Calculated properties

1. CaNi4O8 [#166], -1.5% [0001] uniaxial strain: PBEsol density of states within about 0.4 eV of the Fermi level 0.617 states/eV per atom, spin polarisation near the Fermi level 33.27 %, largest spin moment on one atom 1.218 μB, energy relative to the unstrained cell 0.890 meV/atom, uniaxial stress, positive in tension -1.615 GPa
2. BaZn3Ga [I4mm]: HSEsol density of states within about 0.4 eV of the Fermi level 0.467 states/eV per atom, shear modulus (Hill average) 28.72 GPa, Young's modulus (Hill average) 72.58 GPa, elastic constant C11 108.0 GPa, elastic constant C12 10.19 GPa, elastic constant C13 38.83 GPa
3. MgAg4P2 [#136]: rVV10 density of states within about 0.4 eV of the Fermi level 0.141 states/eV per atom
4. Mg2Hf3ZrIn6 [I4mm]: r2SCAN+D3(BJ)-ATM density of states within about 0.4 eV of the Fermi level 0.464 states/eV per atom, energy of mixing from MgHf2In3 and MgZr2In3 in the P4/mmm structure 0.208 meV/atom
5. HfMnCu3Zn [R3m]: vdW-DF2 (remark: not the ground state) density of states within about 0.4 eV of the Fermi level 0.824 states/eV per atom, spin polarisation near the Fermi level -42.06 %, largest spin moment on one atom 2.640 μB
6. LiMgAu2 [#65]: PBEsol (remark: doubtful: it relaxed to a cell whose proportions differ from the given one's by over 8%) density of states within about 0.4 eV of the Fermi level 0.268 states/eV per atom, highest zone-centre vibration of the computed cell 385.1 cm⁻¹
7. WTe3Se8 [#166]: LDA density of states within about 0.4 eV of the Fermi level 0.376 states/eV per atom
8. La2AlPtGe2 [#7]: HSE06 density of states within about 0.4 eV of the Fermi level 0.456 states/eV per atom, energy of mixing from LaAlGe and LaPtGe in the I41md structure 16.95 meV/atom
9. PtPd2Al [#69]: r2SCAN density of states within about 0.4 eV of the Fermi level 0.543 states/eV per atom
10. IrSbTe [#31]: PBEsol density of states within about 0.4 eV of the Fermi level 0.091 states/eV per atom, highest zone-centre vibration of the computed cell 224.3 cm⁻¹
11. SrNiC [#131]: r2SCAN density of states within about 0.4 eV of the Fermi level 0.432 states/eV per atom, highest zone-centre vibration of the computed cell 755.4 cm⁻¹
12. In2Al5N4As3 [#160]: GAM density of states within about 0.4 eV of the Fermi level 0.261 states/eV per atom
13. Sc2PdAuAg2 [#38]: LAK density of states within about 0.4 eV of the Fermi level 0.433 states/eV per atom
14. WNbAl10 [P312]: HSE06 density of states within about 0.4 eV of the Fermi level 0.254 states/eV per atom
15. Ta10MoW [C2/m], -1.5% biaxial strain in the (001) plane: TM density of states within about 0.4 eV of the Fermi level 1.099 states/eV per atom
16. Hf4Sn2Bi3Sb3 [Fmm2]: BEEF-vdW density of states within about 0.4 eV of the Fermi level 0.427 states/eV per atom, energy of mixing from Hf2SnSb3 and Hf2SnBi3 in the P-4m2 structure 31.90 meV/atom
17. SnGe2Sb2Te6 [#160], under an applied pressure of 4 GPa: HSE06 density of states within about 0.4 eV of the Fermi level 0.189 states/eV per atom
18. Co4Ni4As3P [#107]: HSE06 (remark: doubtful: the average over energy may be far from the value at the Fermi level itself, and can even change the other way) density of states within about 0.4 eV of the Fermi level 0.209 states/eV per atom
19. ordered Ta3Te0.5S1.5 [#38]: vdW-DF-cx density of states within about 0.4 eV of the Fermi level 0.559 states/eV per atom
20. Sn2ZnO3 [#12]: vdW-DF-cx density of states within about 0.4 eV of the Fermi level 0.176 states/eV per atom
21. HfMoGe [Pnma]: LDA density of states within about 0.4 eV of the Fermi level 0.474 states/eV per atom
22. Sr3Al2Se6 [#139]: WC density of states within about 0.4 eV of the Fermi level 0.124 states/eV per atom
23. Mg3La3AlGa2Si3 [#5]: PBEsol density of states within about 0.4 eV of the Fermi level 0.389 states/eV per atom
24. Cd3Y6Al2In [#71]: r2SCAN density of states within about 0.4 eV of the Fermi level 0.596 states/eV per atom
25. La3YSc4Sb4 [#107]: r2SCAN density of states within about 0.4 eV of the Fermi level 0.973 states/eV per atom
26. CsRb3H4Po4 [#44]: r2SCAN density of states within about 0.4 eV of the Fermi level 0.439 states/eV per atom
27. TaNb3AsP3 [#8]: HSE06 density of states within about 0.4 eV of the Fermi level 0.144 states/eV per atom, energy of mixing from Nb4AsP3 and Ta4AsP3 in the Cm structure -0.145 meV/atom
28. Pd4Sn [#10]: HSE06 density of states within about 0.4 eV of the Fermi level 0.315 states/eV per atom
29. TlSe-type InGaSe2 [I4/mcm]: r2SCAN density of states within about 0.4 eV of the Fermi level 0.121 states/eV per atom
30. Mo2WRu3Ni6 [C2/m], -3.6% biaxial strain in the (001) plane: PBEsol density of states within about 0.4 eV of the Fermi level 0.852 states/eV per atom, energy relative to the unstrained cell 63.59 meV/atom, mean in-plane stress, positive in tension -24.57 GPa
31. Hf3VSi2 [Cmmm]: r2SCAN+rVV10 (remark: doubtful: the average over energy may be far from the value at the Fermi level itself, and can even change the other way) density of states within about 0.4 eV of the Fermi level 0.635 states/eV per atom
32. Y2ScRh3Ni6 [#12]: GAM density of states within about 0.4 eV of the Fermi level 1.115 states/eV per atom, spin polarisation near the Fermi level -48.37 %, largest spin moment on one atom 0.522 μB, energy of mixing from ScRhNi2 and YRhNi2 in the P4/mmm structure 7.313 meV/atom